Simulation summary

Calculations on a Zn atom (neighbours O at 1.91 and 1.96 Å; H at 1.55 Å; nearest metal Zn at 3.03 Å; 1.55 Å from the defect) at interstitial H (charge -1; as H on metal; nearest metals Zn at 1.6 Å, Ga at 2.4 Å, Ga at 2.6 Å, Zn at 3.3 Å and Zn at 3.4 Å) in a-InGaZnO4 obtained at a quenching rate of 270 K ps⁻¹ with r2SCAN ΔSCF (remark: not checked against measurements; a learned potential made the glass; usually not the lowest form at this charge; includes a lasting rearrangement of the glass; without the cell's charged background, about 0.2 eV higher per unit of positive charge) yield a Zn 2p chemical shift in binding energy, referenced to the average of all Zn sites in the defect-free film of 0.37 eV.